Calculated properties

DFT-PBEsol run on B20 GeRu, -0.75% [001] uniaxial strain finished: volume = 14.1 Å³/atom
PET-OMAD-S (machine-learned potential) run on Ca-Au-Zn compound CaAuZn (#62) finished: volume = 20.5 Å³/atom